crystal	case	theory	remark	result
OH-terminated amorphous SiO2 (4.1 OH nm⁻²)	surface O atom (bonded to Si, and to Ge of the adsorbate; 0.3 Å below the adsorbate-free surface's top heavy atom; one of 2 alike) beside the adsorbed product of the step O-H* + O-GeH3* → (O)2GeH2* + H2 (earlier: Ge2H6 binds at O-H and loses GeH3 as GeH4; GeH3 = germyl), coverage 0.69 per nm²	PBEsol ΔSCF on r2SCAN+rVV10 geometries	its lab check passed, but had no case like this; one small patch, and a learned potential made the glass; the surface is metastable, as it has a lower form; the product may have lower forms	binding energy Eb of the oxygen 1s level with respect to the vacuum level of the surface without adsorbates (calibrated to one measured line) 537.82 eV; ΔBE(O 1s) vs. the substrate peak -0.34 eV
OH-terminated amorphous HfO2 (6.7 OH nm⁻²)	surface O atom (bonded to 2 H and Hf; donating 2 H bonds to O; 2.9 Å below the adsorbate-free surface's top heavy atom) beside reacted BuPO3H2 (split into C4H10O3P (on Hf) and H (on O)), coverage 0.42 per nm²	r2SCAN ΔSCF on r2SCAN+rVV10 geometries	its lab check passed, but had no case like this; one small patch, and a learned potential made the glass; other products may be lower	binding energy Eb of the oxygen 1s level with respect to the vacuum level of the surface without adsorbates (calibrated to one measured line) 536.91 eV; ΔBE(O 1s) vs. the substrate peak 2.56 eV; O 1s XPS shift due to initial-state effects, measured from the substrate's own peak 1.08 eV; final-state relaxation term in BE(O 1s) − BE(substrate O 1s) 1.48 eV
hydroxylated wurtzite ZnO(10-10), with 3.0 terminal OH, 3.0 bridging OH and 3.0 H2O per nm² of surface	surface O atom (bonded to 2 H; accepting an H bond from O, donating an H bond to O, donating an H bond to S; 0.7 Å above the adsorbate-free surface's top heavy atom) beside reacted EtSH (split into C2H5S (on Zn) and H2O (with OH from the slab, with no bond to the surface)), coverage 0.75 per nm²	PBEsol ΔSCF on r2SCAN+rVV10 geometries	its lab check passed, but had no case like this; other products may be lower	binding energy Eb of the oxygen 1s level with respect to the vacuum level of the surface without adsorbates (calibrated to one measured line) 536.75 eV; ΔBE(O 1s) vs. the substrate peak 1.70 eV